Relaxed structures from a DFT study of an O vacancy near the interface of Hf0.5Zr0.5O2/SiO2 on Si(001)

They can include metastable forms and reference structures, such as a clean host or a free molecule. Learned potentials proposed many of the starting structures, and made any amorphous part.

A periodic cell (H4Hf17O129Si122Zr16, charge +2), relaxed in r2SCAN:
288
Lattice="10.8885 0 0 0 10.8885 0 1.0861 -0.355 38.0228" pbc="T T T"
O 2.82 2.716 0.128
O 8.264 8.149 0.184
Si 3.997 3.836 0.265
Si 3.969 9.313 0.321
Si 9.368 9.333 0.28
Si 1.556 1.716 0.408
Si 7.174 6.971 0.465
Si 7.455 1.823 0.556
Si 9.141 3.579 0.593
Si 1.833 7.185 0.79
Si 2.775 0.02 1.573
Si 8.382 0.047 1.731
Si 5.614 2.782 1.653
Si 2.915 5.385 1.706
Si 5.544 8.174 1.659
Si 10.922 8.243 1.717
Si 10.931 2.732 1.838
Si 8.255 5.384 1.784
Si 4.211 1.356 2.958
Si 6.928 9.556 3.018
Si 1.459 4.119 3.094
Si 4.248 6.823 3.085
Si 9.664 6.763 3.079
Si 1.502 9.575 3.055
Si 9.713 1.294 3.201
Si 6.867 4.106 3.151
Si 5.559 0.017 4.381
Si 2.863 2.712 4.373
Si 8.283 2.71 4.445
Si 2.854 8.186 4.409
Si 8.286 8.168 4.39
Si 0.174 -0.035 4.527
Si 0.146 5.474 4.474
Si 5.553 5.46 4.506
Si 1.543 1.375 5.812
Si 6.917 1.356 5.779
Si 4.18 4.07 5.795
Si 9.659 4.082 5.799
Si 1.504 6.838 5.799
Si 6.952 6.833 5.812
Si 4.225 9.545 5.782
Si 9.653 9.489 5.803
Si 8.295 -0.001 7.124
Si 5.574 2.726 7.136
Si 2.851 5.463 7.143
Si 2.886 0.015 7.176
Si 11.036 2.728 7.156
Si 8.31 5.45 7.168
Si 5.588 8.191 7.162
Si 11.024 8.156 7.171
Si 4.256 1.379 8.533
Si 9.654 1.356 8.492
Si 1.503 4.115 8.509
Si 6.933 4.076 8.508
Si 4.228 6.802 8.509
Si 9.674 6.805 8.544
Si 1.503 9.524 8.51
Si 6.968 9.546 8.519
Si 10.997 -0.023 9.844
Si 5.637 0.027 9.882
Si 8.289 2.708 9.864
Si 2.901 2.784 9.851
Si 5.591 5.444 9.875
Si 11.035 5.445 9.896
Si 2.888 8.177 9.869
Si 8.311 8.179 9.893
Si 1.509 1.377 11.085
Si 9.629 4.082 11.211
Si 1.526 6.823 11.233
Si 6.936 6.814 11.237
Si 4.298 9.531 11.209
Si 6.974 1.359 11.303
Si 4.264 4.104 11.289
Si 9.652 9.537 11.285
Si 2.916 0.084 12.414
Si 11.013 2.656 12.447
Si 2.915 5.519 12.617
Si 8.29 5.463 12.592
Si 5.632 8.182 12.647
Si 11.06 8.18 12.597
Si 8.281 -0.034 12.715
Si 5.63 2.732 12.674
Si 1.486 4.04 13.721
Si 1.623 9.61 13.768
Si 4.235 1.307 13.939
Si 9.745 1.325 13.947
Si 9.688 6.818 13.946
Si 6.969 4.121 14.05
Si 4.21 6.916 14.065
Si 6.958 9.484 14.173
Si 2.592 2.522 15.076
Si 10.902 5.19 15.082
Si 0.523 0.193 15.193
Si 8.695 2.975 15.204
Si 3.24 8.772 15.236
Si 5.812 5.769 15.334
Si 5.051 10.402 15.257
Si 8.205 7.852 15.48
O 1.529 1.406 15.629
O 9.809 4.093 15.693
O 7.022 6.771 15.779
H 0.814 5.822 16.154
O 3.055 3.34 16.403
O 8.154 2.201 16.537
O 11.175 10.26 16.597
H 5.322 -0.046 16.655
O 5.085 5.42 16.75
O 2.457 8.648 16.703
O 8.88 8.104 16.966
Si 1.262 9.365 17.558
O 6.477 3.584 17.93
Si 7.855 2.74 18.031
Si 2.588 3.386 17.951
O 10.014 5.922 17.983
O 1.062 3.981 18.061
Si 5.297 4.665 18.152
Si 9.765 7.511 18.201
O 11.2 8.254 18.248
O 9.227 3.482 18.525
O 2.673 1.896 18.552
Si 10.503 4.508 18.628
O 3.814 4.207 18.657
O 1.96 10.255 18.718
O 7.452 1.527 18.994
O 5.915 5.599 19.329
Si 2.075 0.768 19.522
O 8.994 7.734 19.646
O 0.582 1.292 19.912
O 6.679 10.098 19.996
O 10.759 4.776 20.201
Si 7.549 0.568 20.27
O 9.142 0.265 20.457
Si 6.396 5.219 20.827
O 2.953 0.607 20.872
Si 10.404 1.04 21.069
O 7.857 4.595 21.096
Si 9.228 8.014 21.229
Hf 6.031 8.816 21.314
O 5.336 4.159 21.49
O 6.382 6.687 21.544
O 10.42 8.973 21.55
O 7.106 1.238 21.667
O 3.313 5.759 21.73
Zr 9.764 4.49 21.811
O 10.054 2.425 21.916
O 4.186 8.248 21.978
O 9.383 6.626 22.118
O 7.889 8.602 22.058
O 2.889 3.158 22.208
Si 3.945 4.364 22.25
O 1.588 7.681 22.192
O 11.057 0.297 22.364
Si 3.056 7.181 22.431
O 5.446 10.286 22.595
Hf 3.178 1.053 22.774
Zr 0.72 9.235 23.127
O 11.342 4.804 23.174
O 2.611 9.988 23.306
Zr 7.618 6.644 23.364
Hf 6.622 0.867 23.547
O 4.932 1.951 23.595
O 1.639 1.823 23.779
O 3.894 4.577 23.919
O 6.494 5.015 23.892
Hf 10.475 1.564 23.965
O 8.452 1.98 24.042
O 8.896 4.88 23.973
O 3.369 7.187 24.107
O 5.91 7.607 24.125
Zr 4.477 9.198 24.146
Hf 1.885 3.836 24.206
O 11.508 7.845 24.712
Zr 10.472 6.033 24.765
O 8.759 7.466 24.841
O 10.665 10.653 24.798
O 6.297 10.16 24.91
O 3.759 0.337 25.11
Zr 7.563 3.624 25.068
Hf 5.072 5.934 25.056
O 11.033 3.088 25.306
O 1.432 5.483 25.504
O 6.614 1.69 25.576
Zr 4.574 2.228 25.742
O 2.735 3.039 25.981
O 5.626 4.035 26.037
Hf 2.176 7.332 26.048
O 3.741 8.768 26.074
O 6.746 6.29 26.4
O 3.8 6.061 26.601
O 8.675 9.754 26.597
O 9.84 6.016 26.667
Zr 6.881 -0.227 26.775
Hf 8.356 7.583 26.836
Hf 10.579 10.453 26.826
O 1.503 0.806 26.946
O 1.301 9.135 26.918
Zr 3.075 10.491 26.935
O 8.045 3.755 26.978
O 9.987 1.479 27.119
Hf 0.977 2.753 27.189
O 4.753 0.917 27.408
O 6.54 8.823 27.613
Zr 6.544 4.937 27.97
O 1.882 6.868 28.099
O 10.005 7.936 28.128
O 7.322 1.139 28.256
O 10.443 3.929 28.264
Hf 8.923 2.52 28.435
O 2.269 3.831 28.443
O 4.922 3.7 28.607
Zr 3.395 5.535 28.577
O 8.094 6.162 28.629
Hf 10.029 5.88 28.82
O 5.259 6.432 28.925
O 2.827 9.669 28.909
Zr 0.879 8.528 29.044
O 10.673 10.346 28.969
Zr 5.65 1.891 29.264
Hf 5.804 8.361 29.422
O 0.991 1.881 29.468
O 7.356 3.474 29.48
O 5.415 10.434 29.769
O 3.768 1.485 29.966
O 11.123 6.98 30.245
O 9.33 1.894 30.348
Hf 2.424 2.969 30.267
O 7.419 8.228 30.426
O 2.918 5.302 30.539
Hf 3.58 10.351 30.567
Zr 10.947 0.509 30.671
O 9.672 4.688 30.811
O 4.365 8.385 30.943
O 1.083 9.357 31.002
O 5.938 2.487 31.336
Zr 8.024 3.254 31.461
O 2.06 0.859 31.713
O 1.168 3.678 31.778
Si 10.694 4.523 32.037
Si 7.792 8.471 31.965
O 3.622 3.395 32.101
O 7.182 4.985 32.103
Hf 11.21 7.907 32.222
O 9.239 7.904 32.269
O 9.929 0.095 32.377
O 7.5 10.005 32.353
Si 4.94 2.618 32.606
Zr 2.664 5.149 32.568
O 7.89 1.749 32.747
O 11.37 5.84 32.698
O 6.607 7.652 32.838
O 3.402 9.875 32.756
Si 8.457 0.271 33.012
O 4.859 6.014 32.969
O 2.452 7.302 33.009
Hf 4.429 8.094 32.974
Si 2.871 0.489 33.091
O 4.355 1.182 33.075
O 9.852 3.628 33.141
Si 6.504 5.962 33.147
O 5.491 3.405 33.931
O 11.19 8.842 33.999
O 2.013 0.731 34.406
O 7.348 5.884 34.536
O 8.267 0.063 34.628
O 2.73 5.36 34.594
Si 10.062 3.427 34.792
Si 2.581 6.953 34.764
O 3.9 7.868 34.918
O 11.592 2.882 35.109
O 8.867 2.499 35.32
O 3.518 2.563 35.399
Si 5.14 2.844 35.441
O 9.752 4.897 35.378
O 9.472 7.422 35.371
Si 10.886 8.24 35.449
Si 2.009 1.932 35.507
Si 8.617 6.057 35.549
Si 7.844 1.266 35.624
O 6.241 1.634 35.584
O 1.316 7.271 35.713
O 5.42 3.843 36.705
O 10.857 9.261 36.733
O 1.867 1.255 36.969
O 7.922 5.993 37.012
O 8.154 0.797 37.129
H 5.607 9.458 37.061
H 10.726 3.626 37.285
O 3.904 7.785 37.971

A periodic cell (H4Hf17O129Si122Zr16, charge +2), relaxed in r2SCAN:
288
Lattice="10.8885 0 0 0 10.8885 0 1.0861 -0.355 38.0228" pbc="T T T"
O 2.858 2.711 0.165
O 8.322 8.123 0.238
Si 9.466 9.277 0.236
Si 4.024 3.853 0.251
Si 4.154 9.401 0.338
Si 1.589 1.715 0.386
Si 7.514 1.798 0.53
Si 7.208 6.97 0.476
Si 9.191 3.578 0.562
Si 2.929 5.517 1.541
Si 0.298 8.125 1.452
Si 2.842 0.029 1.575
Si 5.678 2.785 1.637
Si 8.48 0.027 1.709
Si 5.635 8.207 1.72
Si 0.092 2.758 1.837
Si 8.326 5.376 1.781
Si 4.272 1.373 2.93
Si 9.814 6.805 2.927
Si 1.529 9.516 2.939
Si 1.56 4.186 2.981
Si 4.274 6.803 3.011
Si 7.034 9.575 3.019
Si 6.925 4.108 3.13
Si 9.774 1.3 3.177
Si 2.923 2.755 4.325
Si 8.417 8.163 4.335
Si 5.628 0.033 4.367
Si 8.341 2.714 4.437
Si 0.215 5.491 4.403
Si 2.902 8.188 4.354
Si 5.596 5.48 4.463
Si 0.256 10.826 4.459
Si 1.6 1.38 5.736
Si 9.733 4.102 5.744
Si 1.564 6.843 5.749
Si 7.034 6.835 5.738
Si 4.278 9.543 5.724
Si 6.975 1.364 5.764
Si 4.243 4.086 5.759
Si 9.735 9.496 5.765
Si 2.943 0.024 7.133
Si 8.36 -0.006 7.104
Si 0.211 2.73 7.113
Si 5.626 2.737 7.124
Si 2.905 5.47 7.12
Si 8.372 5.457 7.133
Si 5.658 8.192 7.114
Si 11.089 8.158 7.15
Si 4.303 1.382 8.501
Si 9.712 1.364 8.456
Si 1.556 4.114 8.474
Si 6.993 4.088 8.476
Si 4.292 6.811 8.468
Si 9.727 6.81 8.511
Si 1.566 9.534 8.474
Si 7.02 9.543 8.485
Si 11.051 -0.018 9.827
Si 2.946 2.784 9.839
Si 2.946 8.184 9.849
Si 5.684 0.027 9.864
Si 8.341 2.71 9.851
Si 5.643 5.449 9.861
Si 11.085 5.445 9.876
Si 8.358 8.175 9.88
Si 1.555 1.378 11.072
Si 9.677 4.088 11.192
Si 1.577 6.824 11.203
Si 6.982 6.815 11.224
Si 4.349 9.533 11.191
Si 7.018 1.36 11.281
Si 4.311 4.106 11.269
Si 9.698 9.539 11.26
Si 2.958 0.084 12.421
Si 11.055 2.657 12.454
Si 2.955 5.52 12.611
Si 8.331 5.457 12.602
Si 5.675 8.183 12.65
Si 11.101 8.172 12.587
Si 8.321 -0.039 12.705
Si 5.672 2.732 12.671
Si 1.523 4.051 13.718
Si 1.661 9.599 13.753
Si 4.274 1.314 13.941
Si 9.776 1.321 13.934
Si 9.729 6.816 13.942
Si 7.003 4.116 14.05
Si 4.239 6.924 14.055
Si 6.996 9.485 14.167
Si 2.618 2.531 15.095
Si 10.939 5.188 15.105
Si 0.551 0.179 15.196
Si 8.722 2.957 15.235
Si 3.268 8.78 15.255
Si 5.094 10.413 15.266
Si 5.833 5.768 15.354
Si 8.245 7.849 15.496
O 1.556 1.396 15.595
O 9.843 4.081 15.671
O 7.057 6.767 15.75
H 0.846 5.818 16.177
O 3.047 3.338 16.424
O 8.182 2.179 16.553
O 11.203 10.244 16.582
H 5.382 -0.038 16.66
O 2.481 8.656 16.705
O 5.089 5.444 16.754
O 8.91 8.104 16.967
Si 1.282 9.366 17.582
O 6.488 3.598 17.852
Si 2.581 3.387 17.988
O 10.024 5.922 17.978
Si 7.852 2.741 18.052
O 1.061 3.995 18.073
Si 5.312 4.667 18.161
Si 9.779 7.507 18.23
O 11.22 8.245 18.24
O 9.227 3.49 18.51
O 2.655 1.897 18.573
O 3.827 4.207 18.651
Si 10.501 4.516 18.67
O 1.973 10.271 18.717
O 7.403 1.557 19.02
O 5.94 5.584 19.327
Si 2.067 0.771 19.568
O 8.995 7.748 19.644
O 11.452 1.272 19.928
O 6.639 10.112 20.011
O 10.743 4.787 20.227
Si 7.513 0.578 20.3
O 9.114 0.289 20.437
O 2.947 0.604 20.9
Si 6.39 5.23 20.853
Si 10.373 1.045 21.091
O 7.844 4.584 21.093
Si 9.21 8.031 21.244
Hf 5.998 8.841 21.363
O 5.308 4.181 21.49
O 6.379 6.708 21.536
O 10.416 8.977 21.539
O 7.084 1.239 21.697
O 3.284 5.769 21.731
O 10.032 2.44 21.913
Zr 9.74 4.499 21.864
O 4.151 8.255 21.956
O 9.346 6.636 22.112
O 7.878 8.632 22.063
O 2.878 3.155 22.212
O 1.558 7.682 22.211
Si 3.917 4.376 22.262
O 11 0.295 22.386
Si 3.03 7.191 22.442
O 5.398 10.311 22.627
Hf 3.167 1.06 22.824
O 11.322 4.816 23.191
Zr 0.689 9.236 23.156
O 2.574 9.989 23.318
Zr 7.599 6.675 23.395
Hf 6.594 0.878 23.595
O 4.909 1.968 23.63
O 1.605 1.829 23.777
O 3.86 4.599 23.922
O 6.475 5.045 23.881
Hf 10.444 1.564 24.001
O 8.424 1.994 24.05
O 8.876 4.896 23.975
O 3.351 7.206 24.116
O 5.884 7.639 24.112
Hf 1.86 3.839 24.236
Zr 4.436 9.219 24.187
O 11.491 7.846 24.738
Zr 10.449 6.038 24.808
O 10.64 10.651 24.811
O 8.745 7.482 24.86
O 6.261 10.171 24.94
O 3.72 0.341 25.12
Zr 7.529 3.638 25.084
Hf 5.043 5.949 25.06
O 11.005 3.095 25.32
O 1.411 5.485 25.532
O 6.592 1.7 25.599
Zr 4.548 2.234 25.794
O 2.706 3.033 25.983
O 5.599 4.048 26.001
Hf 2.162 7.326 26.095
O 3.718 8.774 26.105
O 6.718 6.294 26.387
O 3.782 6.052 26.612
O 8.641 9.759 26.608
O 9.801 6.009 26.689
Zr 6.84 -0.241 26.824
O 1.469 0.804 26.949
Hf 8.317 7.596 26.865
Hf 10.543 10.458 26.855
O 8.006 3.762 26.99
O 1.274 9.132 26.951
Zr 3.034 10.488 26.98
O 9.945 1.486 27.128
Hf 0.937 2.745 27.23
O 4.717 0.902 27.42
O 6.531 8.801 27.642
Zr 6.499 4.942 27.967
O 1.885 6.877 28.138
O 9.964 7.927 28.147
O 7.292 1.146 28.259
O 10.397 3.934 28.29
O 2.244 3.783 28.44
Hf 8.884 2.518 28.469
O 4.902 3.672 28.526
Zr 3.355 5.491 28.62
O 8.033 6.178 28.634
Hf 9.964 5.869 28.851
O 5.218 6.415 28.959
O 2.777 9.708 28.968
O 10.616 10.347 28.955
Zr 11.715 8.524 29.076
Zr 5.61 1.894 29.274
O 0.908 1.887 29.467
O 7.3 3.477 29.494
Hf 5.794 8.338 29.476
O 5.415 10.467 29.728
O 3.735 1.511 29.992
O 11.078 6.934 30.246
Hf 2.351 2.968 30.326
O 9.248 1.884 30.374
O 2.899 5.107 30.534
O 7.402 8.195 30.472
Hf 3.616 10.366 30.598
Zr 10.886 0.498 30.682
O 9.568 4.682 30.847
O 4.427 8.472 30.997
O 0.916 9.364 31.004
O 5.847 2.507 31.342
Zr 7.927 3.251 31.495
O 1.979 0.873 31.7
O 1.062 3.672 31.805
Si 7.724 8.414 32.035
Si 10.593 4.509 32.072
O 3.5 3.365 32.212
O 7.072 4.962 32.165
Hf 11.175 7.852 32.227
O 9.182 7.858 32.332
O 9.887 0.123 32.412
O 2.409 7.202 32.4
O 7.466 9.966 32.39
Si 4.843 2.588 32.613
Zr 2.536 5.176 32.664
O 7.794 1.721 32.764
O 11.245 5.804 32.784
O 3.221 9.841 32.782
O 6.51 7.612 32.869
Si 8.402 0.254 33.019
O 4.284 1.115 33.031
Hf 4.084 7.976 33.032
Si 2.767 0.476 33.081
O 4.735 5.961 33.097
O 9.752 3.601 33.174
Si 6.384 5.96 33.192
O 5.457 3.322 33.942
O 11.227 8.709 34.033
O 1.93 0.769 34.404
O 8.239 0.051 34.646
O 7.2 5.837 34.606
O 2.531 5.283 34.693
Si 9.98 3.436 34.815
O 3.443 7.747 34.943
O 11.514 2.893 35.162
O 3.482 2.546 35.437
O 8.803 2.5 35.379
Si 5.109 2.799 35.446
O 9.645 4.903 35.405
O 9.271 7.465 35.36
Si 10.762 8.146 35.448
Si 1.952 1.953 35.507
Si 7.804 1.239 35.636
O 6.194 1.583 35.647
Si 8.498 6.056 35.553
Si 2.508 6.602 35.642
O 11.833 7.008 35.901
O 5.418 3.827 36.689
O 10.783 9.258 36.68
O 1.853 1.269 36.986
O 8.145 0.761 37.145
O 7.867 5.998 37.063
H 5.917 9.674 37.199
H 10.799 3.672 37.281
O 4.22 7.885 37.847
Si 3.062 6.729 38.004

A periodic cell (H4Hf17O129Si122Zr16, charge +1, net moment 1 μB), relaxed in r2SCAN:
288
Lattice="10.8885 0 0 0 10.8885 0 1.0861 -0.355 38.0228" pbc="T T T"
O 2.809 2.686 0.11
O 8.28 8.098 0.199
Si 3.955 3.841 0.303
Si 3.903 9.225 0.324
Si 1.55 1.685 0.404
Si 9.37 9.307 0.385
Si 7.17 6.942 0.528
Si 1.72 7.002 0.499
Si 7.439 1.811 0.592
Si 9.127 3.563 0.617
Si 2.753 10.861 1.58
Si 5.595 2.775 1.671
Si 2.902 5.432 1.715
Si 5.513 8.143 1.685
Si 0.123 8.19 1.705
Si 8.359 0.036 1.781
Si 10.934 2.719 1.84
Si 8.264 5.363 1.833
Si 4.195 1.328 2.956
Si 6.902 9.531 3.04
Si 1.475 4.116 3.082
Si 4.25 6.766 3.113
Si 9.689 6.773 3.079
Si 1.467 9.552 3.072
Si 9.718 1.288 3.221
Si 6.86 4.087 3.179
Si 5.542 0.003 4.396
Si 2.857 2.699 4.372
Si 2.852 8.167 4.402
Si 8.289 8.153 4.397
Si 0.185 -0.038 4.544
Si 8.284 2.698 4.464
Si 0.15 5.459 4.472
Si 5.569 5.455 4.54
Si 6.913 1.34 5.788
Si 1.541 1.374 5.828
Si 4.182 4.053 5.799
Si 9.664 4.077 5.809
Si 1.508 6.824 5.8
Si 6.968 6.82 5.836
Si 4.213 9.522 5.789
Si 9.653 9.485 5.808
Si 8.294 -0.015 7.133
Si 5.573 2.713 7.145
Si 2.852 5.449 7.146
Si 2.885 0.005 7.184
Si 11.04 2.727 7.169
Si 8.324 5.442 7.187
Si 11.024 8.144 7.171
Si 5.59 8.182 7.17
Si 9.654 1.348 8.496
Si 4.256 1.367 8.541
Si 1.504 4.111 8.521
Si 6.935 4.066 8.513
Si 4.229 6.791 8.512
Si 1.502 9.513 8.514
Si 6.967 9.536 8.529
Si 9.683 6.798 8.557
Si 10.998 -0.031 9.848
Si 5.639 0.02 9.892
Si 8.291 2.699 9.87
Si 2.902 2.776 9.857
Si 5.593 5.435 9.879
Si 11.043 5.442 9.911
Si 2.889 8.168 9.872
Si 8.314 8.171 9.901
Si 1.51 1.369 11.09
Si 9.631 4.075 11.215
Si 1.532 6.819 11.245
Si 6.937 6.806 11.242
Si 4.298 9.524 11.213
Si 6.977 1.353 11.31
Si 4.267 4.097 11.294
Si 9.654 9.532 11.291
Si 2.917 0.077 12.419
Si 11.015 2.649 12.451
Si 2.921 5.513 12.625
Si 8.292 5.456 12.596
Si 5.634 8.178 12.649
Si 11.064 8.177 12.605
Si 8.286 -0.038 12.722
Si 5.634 2.727 12.681
Si 1.488 4.035 13.725
Si 1.625 9.607 13.779
Si 4.238 1.302 13.942
Si 9.69 6.813 13.95
Si 9.748 1.321 13.956
Si 6.972 4.117 14.056
Si 4.214 6.913 14.069
Si 6.96 9.479 14.175
Si 2.596 2.519 15.077
Si 10.904 5.185 15.085
Si 0.528 0.194 15.2
Si 8.699 2.974 15.21
Si 3.246 8.769 15.24
Si 5.818 5.77 15.334
Si 5.055 10.398 15.26
Si 8.207 7.848 15.479
O 1.534 1.407 15.645
O 9.814 4.09 15.708
O 7.027 6.769 15.796
H 0.816 5.819 16.158
O 3.063 3.342 16.404
O 8.159 2.204 16.549
O 11.182 10.264 16.61
H 5.324 -0.052 16.661
O 5.082 5.424 16.75
O 2.469 8.651 16.715
O 8.887 8.109 16.967
Si 1.27 9.366 17.563
Si 2.597 3.388 17.949
O 6.493 3.606 17.94
Si 7.862 2.75 18.038
O 10.013 5.924 17.991
O 1.072 3.985 18.067
Si 5.301 4.677 18.151
Si 9.771 7.516 18.199
O 11.21 8.25 18.252
O 2.682 1.896 18.549
O 9.239 3.481 18.539
Si 10.513 4.512 18.63
O 3.823 4.207 18.662
O 1.96 10.254 18.732
O 7.445 1.545 19.007
O 5.912 5.621 19.325
Si 2.082 0.773 19.521
O 9.001 7.75 19.644
O 0.59 1.306 19.91
O 6.679 10.112 20.005
O 10.772 4.786 20.202
Si 7.552 0.581 20.277
O 9.147 0.279 20.451
Si 6.401 5.239 20.82
O 2.962 0.619 20.871
Si 10.409 1.055 21.064
O 7.863 4.614 21.085
Si 9.236 8.031 21.225
Hf 6.033 8.831 21.326
O 5.342 4.179 21.481
O 6.39 6.706 21.538
O 10.429 8.987 21.553
O 7.118 1.244 21.68
O 3.317 5.783 21.722
Zr 9.768 4.506 21.807
O 10.058 2.441 21.909
O 4.183 8.269 21.968
O 9.39 6.64 22.111
O 7.898 8.618 22.056
O 2.899 3.175 22.198
Si 3.95 4.386 22.238
O 1.586 7.692 22.207
O 11.06 0.312 22.358
Si 3.059 7.201 22.433
O 5.451 10.3 22.61
Hf 3.187 1.068 22.77
Zr 0.723 9.257 23.134
O 11.35 4.828 23.164
O 2.616 10.005 23.305
Zr 7.627 6.663 23.358
Hf 6.631 0.879 23.561
O 4.938 1.961 23.597
O 1.644 1.839 23.76
O 3.899 4.601 23.905
O 6.504 5.035 23.873
Hf 10.481 1.582 23.959
O 8.46 1.999 24.038
O 8.906 4.903 23.97
O 3.379 7.211 24.109
O 5.917 7.633 24.11
Hf 1.893 3.851 24.195
Zr 4.476 9.221 24.159
O 11.524 7.872 24.729
O 10.678 -0.219 24.786
Zr 10.489 6.057 24.753
O 8.78 7.498 24.82
O 6.297 10.175 24.931
Hf 5.079 5.952 25.039
O 3.762 0.343 25.118
Zr 7.575 3.644 25.065
O 11.042 3.106 25.289
O 1.443 5.502 25.5
O 6.625 1.709 25.573
Zr 4.583 2.242 25.742
O 2.746 3.05 25.949
O 5.641 4.055 26.006
Hf 2.188 7.343 26.07
O 3.753 8.783 26.093
O 6.763 6.307 26.367
O 3.813 6.07 26.593
O 8.685 9.79 26.575
O 9.841 6.033 26.651
Zr 6.878 -0.214 26.799
Hf 8.365 7.619 26.81
Hf 10.587 10.484 26.821
O 1.516 0.819 26.92
O 1.317 9.155 26.94
O 8.058 3.776 26.976
Zr 3.084 10.505 26.956
O 9.994 1.508 27.11
Hf 0.986 2.761 27.183
O 4.767 0.935 27.398
O 6.612 8.806 27.619
Zr 6.551 4.955 27.938
O 1.897 6.883 28.124
O 10.015 7.954 28.11
O 7.353 1.181 28.224
O 10.456 3.96 28.25
O 2.301 3.79 28.398
Hf 8.949 2.541 28.459
O 4.947 3.715 28.536
Zr 3.405 5.509 28.574
O 8.083 6.204 28.608
Hf 10.011 5.892 28.788
O 5.275 6.439 28.939
O 10.663 10.374 28.938
Zr 0.865 8.568 29.048
O 2.803 9.734 28.965
Zr 5.681 1.933 29.242
O 0.948 1.897 29.432
O 7.35 3.49 29.474
Hf 5.941 8.328 29.458
O 5.518 10.469 29.67
O 3.806 1.521 29.949
O 11.076 6.977 30.242
Hf 2.403 2.96 30.273
O 9.295 1.882 30.362
O 2.899 5.136 30.48
O 7.539 8.179 30.504
Hf 3.723 10.397 30.542
Zr 10.924 0.52 30.678
O 9.608 4.659 30.789
O 4.539 8.486 30.927
O 0.905 9.373 31.009
O 5.892 2.543 31.325
Zr 7.962 3.268 31.488
O 2.026 0.901 31.653
O 1.109 3.627 31.754
Si 10.634 4.454 32.008
Hf 11.226 7.794 32.14
Si 7.799 8.449 32.071
O 3.561 3.398 32.16
O 7.12 4.986 32.159
O 2.484 7.241 32.279
O 9.933 0.136 32.436
O 7.497 9.999 32.38
O 9.28 7.984 32.469
Si 4.896 2.624 32.611
Zr 2.581 5.185 32.561
O 11.286 5.779 32.645
O 7.826 1.735 32.733
O 3.297 9.874 32.657
O 6.573 7.625 32.867
Hf 4.19 8.006 32.916
Si 8.437 0.281 33.032
Si 2.825 0.495 33.029
O 4.334 1.143 32.988
O 9.791 3.588 33.13
O 4.785 5.99 33.101
Si 6.438 5.968 33.209
O 5.471 3.361 33.949
O 11.661 8.097 34.286
O 1.987 0.732 34.359
O 2.325 5.626 34.505
O 8.248 0.071 34.645
O 7.26 5.852 34.607
Si 10.015 3.408 34.791
O 3.418 8.01 34.788
Si 2.099 7.127 35.017
O 11.545 2.855 35.095
O 8.806 2.505 35.325
O 3.474 2.576 35.364
O 9.707 4.892 35.35
O 9.36 7.404 35.42
Si 1.976 1.914 35.494
Si 5.109 2.823 35.469
O 6.198 1.601 35.609
Si 8.536 6.001 35.602
Si 7.806 1.255 35.658
Si 10.804 8.027 35.765
O 1.149 7.092 36.359
O 5.384 3.828 36.719
O 10.737 9.291 36.775
O 1.861 1.225 36.948
O 7.906 5.925 37.082
H 5.607 9.427 37.113
O 8.139 0.794 37.154
H 10.677 3.613 37.294
O 3.881 7.733 37.869
